Calculated properties

a-SiO$_{2}$ (normal density, bond-switching model), one HF molecule, at one cell's lowest site, centred 2.49 Å from the nearest atom of the undisturbed glass, closest contact H to O 1.62 Å by PBE0-D3(BJ) on r2SCAN+rVV10 geometries (remark: not checked against measurements; the glass is a bond-switching model) → E(host + dissolved gas) − E(host) − E(free gas) -0.45 eV
Cr at the bcc Mo Σ3(110) twist grain boundary, substituting on the most compressed Mo site, one solute atom per 0.84 nm² by DFT-r2SCAN (remark: this method missed its lab check) → E$_{seg}$ relative to a substitutional site in bulk Mo (negative if bound) -0.02 eV
amorphous InGaO_x (In/Ga = 3/1), O atom (bonded to 3 In and 1 Ga; 2.97 Å from the defect) at an O vacancy holding one H (charge -1; as H on metal; the missing O was bonded to 2 In and 2 Ga; nearest metals Ga at 1.8 Å, In at 2.3 Å, In at 2.6 Å, Ga at 3.4 Å and Ga at 3.5 Å) by HSE06 on r2SCAN geometries (remark: such values missed their lab check; a learned potential made the glass; the structure isn't a minimum in HSE06; it may ionize in a larger cell; metals trap two of the electrons, and in HSE06 such forms are almost never as stable as charge +1; includes a lasting rearrangement of the glass; the sign means little, as η is near 1) → ¹⁷O C_Q -3.05 MHz
gas-phase ligand exchange Pt(CH3)3Cp + BH3 → PtH(CH3)2Cp + BH2CH3 by transition-state theory with Eckart tunneling on PBE0-D3(BJ)//ωB97X-D3(BJ) (remark: not checked against measurements) → log₁₀ of the rate coefficient in cm³ molecule⁻¹ s⁻¹ at 400 °C in the high-pressure limit -17.9
H_i in a-Al-Sn-Zn-O (Al:Sn:Zn = 1:2:4), mean over sites by DFT-r2SCAN (remark: a learned potential made the glass; not checked against measurements; the RPA puts such levels lower in energy; some of its traps are shallow in r2SCAN, and may ionise in a larger cell) → (−1/+1) defect level below the bottom of the conduction band -0.46 eV
2H-phase MoTe$_{2}$ (P63/mmc) with 4.17% Ta-for-Mo substitution (dopant concentration 5.4×10²⁰ cm⁻³), bulk layered crystal, periodic array of neutral dopants, at the undoped r2SCAN+rVV10 lattice, no spin-orbit coupling by LAK on r2SCAN+rVV10 geometries (remark: not checked against measurements; the sampled k-points may miss some valleys) → Fermi level position below the valence band maximum 0.097 eV, E$_{C}$ − E$_{F}$ 1.021 eV
Si2N2O (space group Cmc21), Be migration by the interstitial mechanism, path: the lowest for long-range travel along one line, charge +2 by DFT-PBEsol (remark: a rival form or path lies close; not checked against measurements) → lowest principal component of the activation elastic dipole tensor, transition state minus the orientation average of the ground state (positive if the crystal expands) -22.6 eV, middle principal value of the elastic dipole difference between the transition state and the orientational average of the ground state, positive for expansion -15.1 eV, maximum eigenvalue of the elastic dipole difference P$_{saddle}$ − ⟨P$_{gs}$⟩, with ⟨ ⟩ the average over orientations (positive = expansive) -8.3 eV
gas-phase ion-pair formation e⁻ + SiF3(OSiMe3) → SiF3⁻ + OSiMe3⁺ (rearranged) + e⁻ by CCSD(T)//ωB97X-D3(BJ) (remark: not checked against measurements) → thermodynamic threshold (T = 0 K) 10.01 eV
O on N's site with added H near the interface of Al2O3 on GaN(0001), 6.2 Å into the GaN from interface 2, the N face, (000-1), of GaN against Al2O3 by DFT-HSE06 (remark: one site in one model; one charge is only metastable; the passivant doesn't stay bonded at the defect; this method missed its lab check) → E(+2/+1) − E$_{V}$, with E$_{V}$ of GaN 3.38 eV
the aqueous cleavage of the Zr-O bond of Zr(OH)3-OZr(OH)3 (a cluster model of ZrO2) by acid hydrolysis with H3O⁺, 3 further explicit waters, etchant at 1 mol/L, hydrolysis by ωB97M-V/SMD//B3LYP-D4 (remark: this method missed its lab check; includes the metal's uptake of water; the metal may hold too few waters; forms with a further bridge, which can be much lower, were left out) → electronic energy of the reactant complex relative to the isolated reactants -184.0 kJ mol⁻¹, ZPE-uncorrected electronic energy of the Zr–O scission saddle point relative to the separated-reactant limit -131.2 kJ mol⁻¹
cubic ZrC (space group #225), Os in solid solution, rich limits set by the pure elements or spontaneous vacancies, ignoring other compounds by PBEsol on r2SCAN geometries (remark: the same calculation in r2SCAN missed its lab check) → equilibrium activation energy for diffusion by the C vacancy mechanism, relative to its most stable site (Zr-rich limit) 4.37 eV, activation energy for C-vacancy-mediated diffusion at equilibrium under C-rich conditions, referenced to the most stable site 7.27 eV
F–Si(100)(2×1) with one Si–F bond per dimer atom, C atom (in C6H18N3Ti; bonded to 3 H and N; one of 6 alike) of reacted Ti(NMe2)4 (split into C6H18FN3Ti (with F from the slab, with no bond to the surface) and C2H6N (on Si)), coverage 0.85 per nm² by HSE06 ΔSCF on r2SCAN+rVV10 geometries (remark: not checked against measurements; other products may be lower) → C 1s BE shift, ref. C bonded to 3 H and N in gaseous Ti(NMe2)4, averaged over 8 such atoms 0.62 eV